First-principles data

formula; symmetry; observed; theory; enthalpy of formation [eV per atom]
Cu3GaS4; No. 38; -; r²SCAN; -0.5
CuNbO3; R3c; -; r2SCAN+U; -2.2
ZrNb8; No. 139; -; r²SCAN; 0.0
columbite-type magnesium metavanadate; -; MgV2O6 (C2/m): formation enthalpy -2200.5 kJ/mol (298 K); HSE; -2.5